Calculated properties

MgZr3Ti2 in P4/mmm, No. 123
functional: DFT (LDA)
energy of formation: 0.02 eV per atom

K2YBiSeS3 in Pm, No. 6
functional: DFT-HSE06
energy of formation: -1.44 eV per atom

TaRuAs in F-43m, No. 216
functional: PET-MAD-S 1.6+D3(BJ) (machine-learned potential)
energy of formation: -0.55 eV per atom

YScIn2N4 in I4/mmm
functional: DFT-r2SCAN
energy of formation: -0.95 eV per atom

PoTeSe4 in P2/m, No. 10
functional: PET-MAD-S 1.6+D3(BJ) (machine-learned potential)
energy of formation: -0.10 eV per atom

BaLaCoSe4 in I4mm, No. 107
functional: AM05
energy of formation: -1.32 eV per atom

La2AgAl7 in P4mm
functional: vdW-DF-C09
energy of formation: -0.40 eV per atom

Ti2PtCuAl4 in Amm2, No. 38
functional: DFT (LDA)
remark: doubtful: it includes the strain energy of another functional's geometry
energy of formation: -0.51 eV per atom